{"formula": "alpha-cristobalite SiO2", "sg": "P41212", "xc": "DFT (PBE)", "ΔE (vs. C2221 phase) [meV atom⁻¹]": -0.99}